Calculated properties

According to r2SCAN meta-GGA, ZrAgZn in P-62m has a second-order elastic constant C33 of 153.4 GPa, a second-order elastic constant C44 of 44.80 GPa, a Poisson's ratio (Hill) of 0.376, a vL (polycrystal) of 4.439 km/s, a transverse acoustic velocity vT in polycrystalline form of 1.977 km/s and a Debye temperature from elastic constants of 252.2 K.
At the WC level, tetragonal MnRu₃W₂ in P4/mmm, #123 (remark: not the ground state) shows an E_f of 0.1 eV per atom.